{"formula": "SnSi4C5", "sg": "No. 160", "xc": "PET-OMAD-S+D3(BJ) (machine-learned potential)", "elastic constant C44 [GPa]": 117.3, "Poisson's ratio (Voigt–Reuss–Hill average)": 0.207, "empirically predicted hardness HV [GPa]": 21.89, "polycrystalline longitudinal sound velocity [km s⁻¹]": 9.533, "transverse acoustic velocity vT in polycrystalline form [km s⁻¹]": 5.795, "Debye characteristic temperature from elastic data [K]": 852.0}
{"formula": "Ni2IrPtSi2", "sg": "No. 156", "xc": "PET-OMat-S (machine-learned potential)", "lowest zone-center optical phonon frequency (negative if imaginary) [1/cm]": 97.71}
{"formula": "Al2V2CaO7", "sg": "No. 15", "xc": "PBE+U", "magnetization M [μ_B/atom]": 0.00}
{"formula": "ZrHfSrBaO6", "sg": "No. 216", "xc": "GGA-PBEsol", "average volume per atom [Å³/atom]": 14.2}